DFT results

Within GGA-PBEsol, Ag8In3Au (space group R3m, #160) is found to have a formation energy of 0.06 eV/atom.
In3AlGaP2As3 (space group Pm, #6) (-1.6% [001] uniaxial strain) was studied in HSE, where its volume equals 24.9 Å³/atom.
Within r²SCAN, BaMoF6 (space group R-3, #148) (under +2.25% shear between [11-20] and [0001]) (remark: doubtful: the average over energy may be far from the value at the Fermi level itself, and can even change the other way) is found to have a density of states within about 0.2 eV of the Fermi level of 0.997 states/eV per atom.
Within GGA-PBEsol, Mg4Cu2S5O (space group C2/m, #12) is found to have a density of 3.338 g/cm³, a mean distance to the nearest neighbour of 2.208 Å, a lattice constant a of 6.279 Å, a lattice constant b of 13.12 Å, a lattice constant c of 4.988 Å and a β of the conventional cell of 104.1 °.
V4WCr3N4 (space group Amm2, #38) was studied in MACE-MPA-0 (machine-learned potential), where its shear modulus (Hill average) equals 84.58 GPa, its Young's modulus (Hill average) equals 214.1 GPa, its Poisson's ratio (Hill average) equals 0.266, its longitudinal speed of sound in a polycrystal equals 5.697 km/s, its transverse speed of sound in a polycrystal equals 3.219 km/s and its elastic Debye temperature equals 492.1 K.
Within r²SCAN, MgHg5S2Te4 (space group P3m1, #156) ((0001)-plane biaxial strain: +1.2%) is found to have a volume of 32.4 Å³/atom.
Ti8SnGeN4O2 (space group Imm2, #44) ((001)-plane biaxial strain: -2.4%) was studied in r²SCAN, where its lattice constant a equals 2.967 Å, its lattice constant b equals 22.75 Å, its lattice constant c equals 5.358 Å, its density equals 6.082 g/cm³, its mean distance to the nearest neighbour equals 2.155 Å and its shortest distance from O to its first shell of neighbours equals 2.196 Å.
Ta4Ru2NiAl9 (space group P4mm, #99) ((001)-plane biaxial strain: -4.5%) was studied in SevenNet-l3i5 (machine-learned potential), where its energy relative to the unstrained cell equals 32.98 meV/atom and its mean in-plane stress, positive in tension equals -7.473 GPa.
Zr3Se5Te (space group R3, #146) ((0001)-plane biaxial strain: -1.5%) was studied in r2SCAN+D3(BJ), where its strain normal to the (0001) plane equals 0.658 %.
Within LDA, Co2NiGa (space group P4/mmm) (spins parallel) is found to have a magnetic moment of 0.68 μB/atom.
Mg2Zr2Mn (space group I4/mmm, #139) (-3% axial strain along [110] at fixed cross-section) was studied in GGA-PBEsol, where its density of states within about 0.2 eV of the Fermi level equals 0.769 states/eV per atom, its energy relative to the unstrained cell equals 6.269 meV/atom and its uniaxial stress, positive in tension equals -3.387 GPa.
Within HSE, Be8CoIrAl2 (space group P-4m2, #115) (remark: doubtful: the k-points may have missed a band edge, or a crossing of bands) is found to have a calculated smallest direct gap of 1.005 eV.
In2O (indium suboxide) (space group Imma, #74) was studied in GGA-PBEsol, where its volume equals 19.0 Å³/atom.
Within GGA-PBEsol, Sr6AsP2At3 (space group C2/m, #12) (C2/m ordering, 33% unlike pairs) is found to have a formation energy of -1.42 eV/atom.
Within BEEF-vdW, MgGa2Te4 (space group I422, #97) (P = 6 GPa) is found to have a calculated band gap of 0.00 eV.
Measurements on unstrained FeIr3 (chengdeite, Pm-3m) find a density of 19.3 g/cm³ (X-ray density). Within GGA-PBEsol, FeIr3 (space group Pm-3m, #221) (-0.8% [001] uniaxial strain) is found to have a density of 19.68 g/cm³, a mean distance to the nearest neighbour of 2.658 Å, a shortest distance from Fe to its first shell of neighbours of 2.658 Å, a longest distance from Fe to its first shell of neighbours of 2.672 Å and a mean transverse strain of 0.258 %.
wurtzite-derived Zn2PN3 (+1.2% [100] uniaxial strain) was studied in GGA-PBEsol, where its volume equals 10.5 Å³/atom.
Within r²SCAN, As3Al5N7P (space group P3m1, #156) (using the In3Al5N7P cell parameters) is found to have a calculated band gap of 0.00 eV.
Mg4Ta2Pd3Ir3 (space group P4/mmm) was studied in PET-OMat-S (machine-learned potential), where its bulk modulus equals 130 GPa.
Within HSE, C14H24N2NiO15P4 (space group C2/c, #15) ((001)-plane biaxial strain: +1%) is found to have a calculated band gap of 4.05 eV.
Within rev-vdW-DF2, Ga3AlTeSe3 (space group P3m1, #156) ((0001)-plane biaxial strain: +0.5%) is found to have a volume of 26.6 Å³/atom.
LaAu4Zn3 (space group P4/mmm, #123) was studied in GGA-PBEsol, where its density of states within about 0.2 eV of the Fermi level equals 0.463 states/eV per atom.
Within GW (G0W0@HSE06), MgLa2HfO6 (space group R-3, #148) (using the MgLa2GeO6 cell parameters) is found to have a calculated band gap of 7.01 eV.
Mg6FeCoC8 (space group P-1) was studied in BEEF-vdW, where its magnetic moment equals 0.07 μB/atom.
Within r²SCAN, Fe3Al2Sn (space group P-3m1, #164) is found to have a density of states within about 0.2 eV of the Fermi level of 0.608 states/eV per atom, a spin polarisation near the Fermi level of -52.48 % and a largest spin moment on one atom of 2.362 μB.
AgPbBi2Te4 (space group P2/m, #10) (P = 2 GPa) was studied in GGA-PBEsol, where its density of states within about 0.2 eV of the Fermi level equals 0.426 states/eV per atom.
Within GGA-PBEsol, Ni5S5O3 (space group Cm) is found to have a calculated band gap of 0.00 eV.
Within GGA-PBEsol, Mn14VCo (space group P4/mmm, #123) is found to have a calculated band gap of 0.00 eV.
Cr8Al (space group I4/mmm, #139) (+1% [001] uniaxial strain) was studied in r²SCAN, where its volume equals 11.6 Å³/atom.
NbS2 (niobium disulfide) (space group R-3m, #166) (-3% [11-20] uniaxial strain) was studied in rev-vdW-DF2, where its density of states within about 0.2 eV of the Fermi level equals 0.570 states/eV per atom, its mean Fermi velocity equals 4.547 10⁵ m/s, its energy relative to the unstrained cell equals 8.164 meV/atom and its uniaxial stress, positive in tension equals -4.703 GPa.
Ni2Ag3 (space group I4/mmm, #139) was studied in r²SCAN, where its longitudinal speed of sound in a polycrystal equals 4.130 km/s, its transverse speed of sound in a polycrystal equals 1.819 km/s and its elastic Debye temperature equals 250.3 K.
MgCo2 (space group Fd-3m, #227) was studied in LDA+SOC, where its density of states within about 0.2 eV of the Fermi level equals 1.513 states/eV per atom, its largest spin moment on one atom equals 1.245 μB and its largest orbital moment on one atom, in size equals 0.083 μB.